- Er3Cu4Sn4 in Immm, (011) surface: r²SCAN (remark: on (011), nearest to Sn) barrier to splitting adsorbed H2 in r2SCAN 0.64 eV, barrier to splitting gaseous H2 in r2SCAN 0.38 eV, energy of H2's fragments side by side in r2SCAN 0.13 eV, transition-state energy for splitting H2 in r2SCAN 0.38 eV
- (1 0 0)-oriented antiperovskite Ni₃ZnC surface: r²SCAN (remark: on the NiZn side of (100), nearest to Ni) barrier to splitting adsorbed H2 in r2SCAN 0.23 eV, transition-state energy for splitting H2 in r2SCAN -0.45 eV, energy of H2's fragments side by side in r2SCAN -0.60 eV